| compound | space group | theory | remark | result |
|---|---|---|---|---|
| monoclinic CsCaCuH₄ | No. 11 | DFT-HSE06 | - | calculated band gap 3.4 eV |
| Sr3CaBr8 | R-3m | r2SCAN+rVV10 | - | occupation n_4p per Br atom 5.8; bromine 4p band centre (filled states only, valence band top at zero) -1.26 eV |
| monoclinic BaAsF | No. 12 | r2SCAN+rVV10 | - | λ_dip (reflectance) 390 nm; reflectance at the dip minimum 27 % |
| rhombohedral K₂PtNp₃O₁₂ | No. 166 | r2SCAN+U | - | net spin moment 0.1 μB/atom |
| orthorhombic Tb₂Mg₃Ni₂ | No. 65 | DFT-r2SCAN | - | C11 73.5 GPa; C12 43.9 GPa; C13 57.8 GPa; C22 77.5 GPa; C23 33.9 GPa; C33 76.3 GPa |
| triclinic C₈H₁₇NO₈ | No. 2 | r2SCAN+rVV10 | - | occupation n_2p per C atom 2.5; carbon 2p band centre (filled states only, valence band top at zero) -5.32 eV; occupation n_1s per H atom 0.6; hydrogen 1s band centre (filled states only, valence band top at zero) -5.61 eV; occupation n_2p per O atom 4.7; oxygen 2p band centre (filled states only, valence band top at zero) -3.38 eV |
| triclinic C₂₁H₁₂ClN₃O | No. 2 | r2SCAN+rVV10 | - | minimum carbon–hydrogen bond distance d_min 1.08 angstrom; minimum carbon–nitrogen bond distance d_min 1.16 angstrom; minimum carbon–oxygen bond distance d_min 1.36 angstrom; nearest-neighbour C–C distance 1.38 angstrom; minimum carbon–chlorine bond distance d_min 1.74 angstrom |
| monoclinic La₃RhC₄ | No. 12 | DFT-r2SCAN | - | B_0 98 GPa |
| monoclinic Ho₅Ir₂O₁₂ | No. 12 | DFT-HSE06 | 4f levels left out | calculated E_g^dir 0.23 eV |
| Sc8Ru2Zn | Imm2 | DFT-r2SCAN | - | G-modulus 26.9 GPa; modulus of elasticity 72.9 GPa; Poisson ratio 0.35; mass density 4.61 g/cm3; B 81.8 GPa; A_U 0.82 |
| La2PtZnIn | P21/m | DFT-r2SCAN | - | hyperbolic window width 0.00 eV; avg. Im ε_inter for λ from 800 to 2500 nm 39 |
| monoclinic C₉H₁₀BrNO | No. 9 | r2SCAN+rVV10 | - | CBM effective mass 3.50 m₀ |